DFT results

amorphous Si₂N₂O with one added Sn atom, charge +1, mean over cells' lowest sites / DFT-r2SCAN (remark: a learned potential made the glass; the guest binds to a flaw of the glass in some cells) / Bader effective charge of Sn, positive for electron loss 0.86 e / total magnetization 1 Bohr magnetons